transition-state theory on r2SCAN+rVV10 run on pristine Cu(111), reaction HfCl4 → HfCl3* + Cl* at a full inhibitor layer of butylphosphonic acid (bound by BuPO3H2 → PC4H10O3* + ½ H2; 5.4 per nm²), 1.48 nm² supercell, gas pressure 10 Pa (remark: not checked against measurements; from a constrained structure, not a true saddle; the final products' energy is unknown; the inhibitors move aside, over an unknown barrier; the top may be a constrained point on the way into the layer; with estimated vibrations) finished: log10 of the net turnover frequency in s⁻¹ at 150 °C, neglecting competing reactions = -30.6, log10 of the net turnover frequency in s⁻¹ at 250 °C, neglecting competing reactions = -24.6, log10 of the net turnover frequency in s⁻¹ at 350 °C, neglecting competing reactions = -20.6
transition-state theory on rev-vdW-DF2//r2SCAN+rVV10 run on amorphous Si3N4 with 4.3 NH2 and 4.3 NH per nm², reaction [C5H7O2]* + WCl5 → Cl* + [C5H7O2]WCl4 at a full inhibitor layer of acetylacetone (enol) (bound by Hacac + NH2* → C5H7O2* + NH3; 3.4 per nm²), 1.16 nm² cell, gas at 10 Pa (remark: not checked against measurements; a higher saddle may lie on the way; from a constrained structure, not a true saddle; its edge-sharing tetrahedra may be unusually reactive; one patch of a glass that a learned potential made; the slab has a lower form; with estimated vibrations) finished: log10 of the net turnover frequency in s⁻¹ at 250 °C, neglecting competing reactions = -27.0, log10 of the net turnover frequency in s⁻¹ at 400 °C, neglecting competing reactions = -21.1, log10 of the net turnover frequency in s⁻¹ at 550 °C, neglecting competing reactions = -17.6
transition-state theory on r2SCAN+rVV10 run on amorphous SiO2 surface bearing 4.1 OH groups per nm², reaction W(CO)6 → W(CO)5* + CO at a full inhibitor layer of (dimethylamino)trimethylsilane (bound by SiMe3(NMe2) + H* → SiC3H9* + C2H7N; 2.8 per nm²), less one molecule per cell,, 1.45 nm² supercell, gas pressure 10 Pa (remark: not checked against measurements; one patch of a glass that a learned potential made; the slab has a lower form; with estimated vibrations) finished: log10 of the net turnover frequency in s⁻¹ at 150 °C, neglecting competing reactions = -14.1, log10 of the net turnover frequency in s⁻¹ at 250 °C, neglecting competing reactions = -11.5, log10 of the net turnover frequency in s⁻¹ at 350 °C, neglecting competing reactions = -9.7
transition-state theory on optB88-vdW//r2SCAN+rVV10 run on amorphous Al2O3 surface bearing 7.2 OH groups per nm², reaction Ti(NMe2)4 → TiC8H24N4(H)* (in which the surface's O-H bond parts, with what it took from the surface in brackets; Ti(NMe2)4 = tetrakis(dimethylamido)titanium), 1.11 nm² supercell, gas pressure 10 Pa (remark: r2SCAN+rVV10 missed its lab check on sticking probabilities; no saddle was found; one patch of a glass that a learned potential made; the product can fall back, so it assumes a further step that takes 1 s; the slab has a lower form) finished: log10 of the net turnover frequency in s⁻¹ at 150 °C, neglecting competing reactions = 4.2, log10 of the net turnover frequency in s⁻¹ at 250 °C, neglecting competing reactions = 2.0, log10 of the net turnover frequency in s⁻¹ at 350 °C, neglecting competing reactions = -1.2, log10 of the net turnover frequency in s⁻¹ at 450 °C, neglecting competing reactions = -3.6
transition-state theory on rev-vdW-DF2//r2SCAN+rVV10 run on pristine Ru(0001), reaction Ru(EtCp)2 → C14H17Ru* + H* (by C-H scission; Ru(EtCp)2 = bis(ethylcyclopentadienyl)ruthenium) at a full inhibitor layer of butylphosphonic acid (bound by BuPO3H2 → PC4H10O3* + ½ H2; 5.7 per nm²), 1.57 nm² supercell, gas pressure 10 Pa (remark: not checked against measurements; a structure isn't fully relaxed; a surface atom is drawn up, over an unknown barrier; from a constrained structure, not a true saddle; the final products' energy is unknown; the reference layer relaxed to a lower form; with estimated vibrations) finished: log10 of the net turnover frequency in s⁻¹ at 150 °C, neglecting competing reactions = -90.1, log10 of the net turnover frequency in s⁻¹ at 250 °C, neglecting competing reactions = -73.2, log10 of the net turnover frequency in s⁻¹ at 350 °C, neglecting competing reactions = -61.7
transition-state theory on r2SCAN+rVV10 run on bare W(110), reaction [S]* + Hf(OiPr)4 → OiPr* + [S]Hf(OiPr)3 (Hf(OiPr)4 = tetraisopropoxohafnium) at a full inhibitor layer of butanethiol (bound by BuSH → C4H9* + S* + ½ H2; 2.7 per nm²), less one molecule per cell,, 1.48 nm² cell, gas at 10 Pa (remark: not checked against measurements; no saddle was found; the products lie above the transition state; with estimated vibrations) finished: log10 of the net turnover frequency in s⁻¹ at 150 °C, neglecting competing reactions = -51.3, log10 of the net turnover frequency in s⁻¹ at 250 °C, neglecting competing reactions = -37.5, log10 of the net turnover frequency in s⁻¹ at 350 °C, neglecting competing reactions = -29.1
transition-state theory on optB88-vdW//r2SCAN+rVV10 run on TiN (100), bare, reaction MoCl5 → MoCl4* + Cl* at a full inhibitor layer of hexanethiol (bound by HexSH → C6H13S* + ½ H2; 5.6 per nm²), 1.78 nm² supercell, gas pressure 10 Pa (remark: not checked against measurements; from a constrained structure, not a true saddle; other bonds change too; the adsorbed precursor is ionized, so this holds only at about one per cell; the inhibitors move aside, over an unknown barrier; the product can fall back, so it assumes a further step that takes 1 s; the top may be a constrained point on the way into the layer; with estimated vibrations) finished: log10 of the net turnover frequency in s⁻¹ at 250 °C, neglecting competing reactions = -24.4, log10 of the net turnover frequency in s⁻¹ at 400 °C, neglecting competing reactions = -19.2, log10 of the net turnover frequency in s⁻¹ at 550 °C, neglecting competing reactions = -17.2
transition-state theory on HSE06-D3(BJ)//r2SCAN+rVV10 run on amorphous HfO2 with 6.7 OH per nm², reaction O-[C3H9Si]* + HfCpCl3 → O-Hf(C5H5)Cl2* + [C3H9Si]Cl (HfCpCl3 = trichloro(cyclopentadienyl)hafnium) at a full inhibitor layer of (dimethylamino)trimethylsilane (bound by SiMe3(NMe2) + H* → SiC3H9* + C2H7N; 2.5 per nm²), less one molecule per cell,, 1.19 nm² cell, gas at 10 Pa (remark: not checked against measurements; one patch of a glass that a learned potential made; with estimated vibrations) finished: log10 of the net turnover frequency in s⁻¹ at 150 °C, neglecting competing reactions = -15.4, log10 of the net turnover frequency in s⁻¹ at 250 °C, neglecting competing reactions = -11.0, log10 of the net turnover frequency in s⁻¹ at 350 °C, neglecting competing reactions = -9.7
transition-state theory on rev-vdW-DF2//r2SCAN+rVV10 run on pristine Mo(110), reaction [C5H7O2]* + Hf(NMe2)4 → NMe2* + [C5H7O2]Hf(NMe2)3* (Hf(NMe2)4 = tetrakis(dimethylamido)hafnium) at a full inhibitor layer of acetylacetone (enol) (bound by Hacac → C5H7O2* + ½ H2; 3.3 per nm²), less one molecule per cell,, 1.54 nm² supercell, gas pressure 10 Pa (remark: not checked against measurements; the product can fall back, so it assumes a further step that takes 1 s; the reference layer relaxed to a lower form; with estimated vibrations) finished: log10 of the net turnover frequency in s⁻¹ at 150 °C, neglecting competing reactions = -19.7, log10 of the net turnover frequency in s⁻¹ at 250 °C, neglecting competing reactions = -19.6, log10 of the net turnover frequency in s⁻¹ at 350 °C, neglecting competing reactions = -19.5
transition-state theory on optB88-vdW//r2SCAN+rVV10 run on OH-terminated a-MoO3 (4.1 OH/nm²) as a model for molybdenum native oxide, reaction MoCl5 → MoCl4* + Cl* at a full inhibitor layer of ethanol (bound by EtOH + OH* → C2H5O* + H2O; 3.4 per nm²), less one molecule per cell,, 1.46 nm² supercell, gas pressure 10 Pa (remark: not checked against measurements; from a constrained structure, not a true saddle; one patch of a glass that a learned potential made; the product can fall back, so it assumes a further step that takes 1 s; the top may be a constrained point on the way into the layer; with estimated vibrations) finished: log10 of the net turnover frequency in s⁻¹ at 250 °C, neglecting competing reactions = 0.7, log10 of the net turnover frequency in s⁻¹ at 400 °C, neglecting competing reactions = -2.4, log10 of the net turnover frequency in s⁻¹ at 550 °C, neglecting competing reactions = -4.6